DFT results

| compound | system | method | remark | quadrupole coupling C_Q of ⁷¹Ga [MHz] | field-gradient asymmetry η |
|---|---|---|---|---|---|
| InGaZnO4 (amorphous, quench rate = 270 K/ps) | Ga atom (bonded to 4 O; 3.65 Å from the defect) at interstitial H (charge +1; as a hydroxyl; nearest metals Ga at 2.4 Å, Zn at 2.5 Å, Zn at 2.6 Å, In at 2.9 Å and Zn at 2.9 Å) | DFT-r2SCAN | such values missed their lab check; a learned potential made the glass; includes a lasting rearrangement of the glass | 22.3 | 0.69 |